Computed values

crystal	space group	theory	result
triclinic Ni₃OF₅	P1	r²SCAN+U	electron effective mass for density of states calculations 20 m_e; electron effective density of states (Nc) at 300 K 2.2e+21 cm^-3; CB1–CB2 separation within the CBM spin channel 0.08 eV; hole eff. mass 7.0 m_e; DOS effective mass m*_DOS (holes) 7.6 m_e; effective density of states at the valence band edge at 300 K 5.3e+20 cm^-3
Li2MoO3(TeO3)	P21/c	DFT-r2SCAN	electron effective mass for density of states calculations 7.3 m_e; electron effective density of states (Nc) at 300 K 5e+20 cm^-3; energy separation between the two lowest conduction bands 0.00 eV; hole eff. mass 1.9 m_e; DOS effective mass m*_DOS (holes) 2.1 m_e; effective density of states at the valence band edge at 300 K 7.6e+19 cm^-3
monoclinic GdBr₂Cl	C2/m	r²SCAN+rVV10	electron effective mass for density of states calculations 42 m_e; electron effective density of states (Nc) at 300 K 6.9e+21 cm^-3; CB1–CB2 separation within the CBM spin channel 0.03 eV; hole eff. mass 2.1 m_e; hole mass m_h along the layers 3.3 m_e; DOS effective mass m*_DOS (holes) 3.0 m_e
Cs2HgPdCl6	I4/mmm	r²SCAN+rVV10	electron effective mass for density of states calculations 2.1 m_e; electron effective density of states (Nc) at 300 K 7.4e+19 cm^-3; energy separation between the two lowest conduction bands 1.88 eV; hole eff. mass 1.1 m_e; DOS effective mass m*_DOS (holes) 2.1 m_e; effective density of states at the valence band edge at 300 K 7.7e+19 cm^-3
BiAlO4	Cmmm	DFT-r2SCAN	electron effective mass for density of states calculations 0.18 m_e; electron effective density of states (Nc) at 300 K 1.9e+18 cm^-3; hole eff. mass 1.5 m_e; DOS effective mass m*_DOS (holes) 1.5 m_e; effective density of states at the valence band edge at 300 K 4.5e+19 cm^-3; energy spacing of the two uppermost valence bands 0.54 eV
trigonal KNaPtF₆	P312	DFT-r2SCAN	electron effective mass for density of states calculations 20 m_e; electron effective density of states (Nc) at 300 K 2.3e+21 cm^-3; energy separation between the two lowest conduction bands 0.01 eV; hole eff. mass 21 m_e; DOS effective mass m*_DOS (holes) 26 m_e; effective density of states at the valence band edge at 300 K 3.4e+21 cm^-3
Cs4Cd2PbSn	Amm2	DFT-r2SCAN	electron effective mass for density of states calculations 0.54 m_e; electron effective density of states (Nc) at 300 K 9.9e+18 cm^-3; energy separation between the two lowest conduction bands 0.31 eV; hole eff. mass 1.4 m_e; DOS effective mass m*_DOS (holes) 1.4 m_e; effective density of states at the valence band edge at 300 K 4.3e+19 cm^-3
CsMnGaF6	Imma	r²SCAN+U	electron effective mass for density of states calculations 0.52 m_e; electron effective density of states (Nc) at 300 K 9.3e+18 cm^-3; CB1–CB2 separation within the CBM spin channel 1.89 eV; DOS effective mass m*_DOS (holes) 21 m_e; effective density of states at the valence band edge at 300 K 2.5e+21 cm^-3; E(VB) − E(VB−1) in the spin channel of the valence-band maximum 0.36 eV